Calculations on zirconium incorporated on the aluminum sublattice (ZrAl) in Al₈SbAs₇ [F4̄3m, No. 216] (ordered-alloy host, Wyckoff position 16e, coordinated by 4 As atoms (mean bond length 2.48 Å)) with DD-RSH-CAM (remark: this method missed its lab check on levels) yield a luminescence band width at 300 K for capture of a hole by the defect with charge 0 of 0.20 eV.
Calculations on cobalt incorporated on the aluminum sublattice (CoAl) in InAl₃As₄ [P4̄3m, No. 215] (alloy with an ordered atomic arrangement) with HSE (remark: this method missed its lab check on levels) yield an emission linewidth at 300 K for electron capture by the 0 charge state of 0.21 eV.
With HSE, we obtain for an interstitial tungsten atom (Wᵢ) in cubic scandium(III) oxide (remark: a lower state may be missing; a charge may not be stable; this method missed its lab check on levels) a luminescence band width at 300 K for capture of a hole by the defect with charge +2 of 0.62 eV.
Calculations on Ag on Mg's site in MgZn3Se4 [P-43m] (an ordered alloy) with HSE yield an emission linewidth at 300 K for electron capture by the 0 charge state of 0.27 eV.
With DD-RSH-CAM, we obtain for silicon incorporated on the phosphorus sublattice (SiP) in Ga₃AlP₄ [P4̄3m, No. 215] (alloy with an ordered atomic arrangement) (remark: not converged with the cell's size; this method missed its lab check on levels) an emission linewidth at 300 K for electron capture by the 0 charge state of 0.32 eV.
Calculations on gold incorporated on the magnesium sublattice (AuMg) in MgZnSe₂ [P4̄m2, No. 115] (alloy with an ordered atomic arrangement) with DD-RSH-CAM (remark: a lower state may be missing; this method missed its lab check on levels) yield an emission linewidth at 300 K for electron capture by the 0 charge state of 0.30 eV.
With HSE, we obtain for Rh on Ti's site in rhombohedral BaTiO3 [R3m] an emission linewidth at 300 K for electron capture by the 0 charge state of 0.66 eV.
With DD-RSH-CAM, we obtain for Hf on Ce's site in ceria (CeO2) [Fm-3m] an emission linewidth at 300 K for electron capture by the +3 charge state of 0.86 eV.
With DD-RSH-CAM, we obtain for vanadium incorporated on the silicon sublattice in silicon carbodiimide nitride (Si₂CN₄) [Aea2, No. 41] (remark: this method missed its lab check on levels) an emission linewidth at 300 K for electron capture by the 0 charge state of 0.86 eV.
With DD-RSH-CAM, we obtain for an interstitial manganese atom (Mnᵢ) in α-aluminum trifluoride [R3̄c, No. 167] (remark: a lower state may be missing; this method missed its lab check on levels) a luminescence band width at 300 K for capture of a hole by the defect with charge +1 of 0.91 eV.
With DD-RSH-CAM, we obtain for an interstitial carbon atom (Cᵢ) in InAl₃P₄ [P4̄3m, No. 215] (alloy with an ordered atomic arrangement) (remark: a lower state may be missing; this method missed its lab check on levels) a luminescence band width at 300 K for capture of a hole by the defect with charge 0 of 0.26 eV.
With HSE, we obtain for niobium incorporated on the aluminum sublattice (NbAl) in rhombohedral lanthanum aluminum oxide [R3̄c, No. 167] a luminescence band width at 300 K for capture of a hole by the defect with charge +1 of 0.72 eV.